We ran HSE06 ΔSCF on r2SCAN+rVV10 geometries on a Hf atom (in C12H30HfN3; bonded to 3 N and C, and to 2 O of the surface) of the adsorbed product of the step O-H* + Hf(NEt2)4 → O-Hf(NEt2)3* + HNEt2 on hydroxylated monoclinic HfO2(-111), with 2.3 terminal OH and 2.3 bridging OH per nm² (coverage 0.76 per nm²) (remark: its lab check passed, but had no case like this; the product may have lower forms; less sure for a transition metal in a compound) and found that its core-level Hf 4f7/2 binding-energy shift (relative to the substrate's own line) is -0.65 eV.